Q: What does HSEsol give for AlBiTeO$_{6}$ (P$\bar{3}$1c)?
A: The total magnetic moment per atom is 0.0 μB per atom.

Task: estimate the DFT-r2SCAN result for the Sc-Os-Ga compound Sc$_{2}$OsGa (Fm$\bar{3}$m).
Answer: total magnetic moment per atom 0.0 μB per atom

Q: What does r2SCAN+rVV10 give for the cesium rubidium silver antimonide CsRb$_{2}$Ag$_{3}$Sb$_{2}$ (R$\bar{3}$m)?
A: The total magnetic moment per atom is 0.0 μB per atom.

Task: estimate the DFT-PBEsol result for ScTi2Ru4Bi (I4/mmm).
Answer: total magnetic moment per atom 0.0 μB per atom

Task: estimate the DFT-r2SCAN result for Mg3Au15Zn7In3 (R3).
Answer: total magnetic moment per atom 0.0 μB per atom

Q: What does optB86b-vdW give for indium oxide fluoride (Pmmn)?
A: The total magnetic moment per atom is 0.0 μB per atom.

Task: estimate the r2SCAN+rVV10 result for Sc$_{3}$Ge$_{2}$Te (Pmmn).
Answer: total magnetic moment per atom 0.0 μB per atom

Q: What does DFT-r2SCAN give for NaSc8(NH)(NH2)3F20 (Pm, No. 6)?
A: The total magnetic moment per atom is 0.0 μB per atom.

Q: What does r2SCAN+rVV10 give for Ca$_{3}$NaC$_{16}$Cl$_{3}$ (P3m1)?
A: The total magnetic moment per atom is 0.0 μB per atom.

Task: estimate the DFT-r2SCAN result for palladium ditelluride (Pnnm).
Answer: total magnetic moment per atom 0.0 μB per atom

Q: What does DFT-r2SCAN give for SnInAgSe$_{2}$S$_{2}$ (Imma)?
A: The total magnetic moment per atom is 0.0 μB per atom.

Q: What does DFT-r2SCAN give for the strontium zinc iridium oxide Sr$_{7}$ZnIr$_{16}$O$_{48}$ (Cm)?
A: The total magnetic moment per atom is 0.0 μB per atom.

Q: What does r2SCAN+rVV10 give for TcSn$_{30}$TlSe$_{32}$ (P1)?
A: The total magnetic moment per atom is 0.0 μB per atom.

Q: What does DFT-r2SCAN give for the ytterbium iridium germanide YbIr$_{2}$Ge$_{2}$ (P4/nmm)?
A: The total magnetic moment per atom is 0.0 μB per atom.

Task: estimate the DFT-r2SCAN result for the strontium tin selenide Sr$_{2}$SnSe$_{3}$ (C2/c).
Answer: total magnetic moment per atom 0.0 μB per atom

Task: estimate the DFT-r2SCAN result for Zr2CuBi3 (P-4m2).
Answer: total magnetic moment per atom 0.0 μB per atom

Task: estimate the DFT-r2SCAN result for SrZn12 (P6/mmm).
Answer: total magnetic moment per atom 0.0 μB per atom

Task: estimate the DFT-r2SCAN result for the lanthanum palladium oxide La$_{2}$Pd$_{2}$O$_{7}$ (Fd$\bar{3}$m).
Answer: total magnetic moment per atom 0.0 μB per atom

Task: estimate the r2SCAN+rVV10 result for Ca$_{2}$GeS$_{3}$ (P$\bar{3}$m1).
Answer: total magnetic moment per atom 0.0 μB per atom

Task: estimate the r2SCAN+rVV10 result for the barium magnesium copper phosphide Ba$_{2}$Mg$_{2}$CuP$_{3}$ (P6$_{3}$/mmc).
Answer: total magnetic moment per atom 0.0 μB per atom

Q: What does r2SCAN+rVV10 give for La$_{4}$Ba$_{2}$LiCsNF$_{15}$ (Cmmm)?
A: The total magnetic moment per atom is 0.0 μB per atom.

Q: What does DFT-r2SCAN give for Mo3Ga2N (P4132)?
A: The total magnetic moment per atom is 0.0 μB per atom.

Task: estimate the DFT-r2SCAN result for CeThO4 (P-3m1).
Answer: total magnetic moment per atom 0.0 μB per atom

Task: estimate the r2SCAN+rVV10 result for HfTa$_{2}$O$_{11}$P$_{2}$F$_{2}$ (Pc).
Answer: total magnetic moment per atom 0.0 μB per atom